{"compound": "ordered Mg₀.₅Zn₀.₅O", "space_group": "Pmn2₁", "method": "DFT (PBEsol)", "static dielectric constant": 7.5}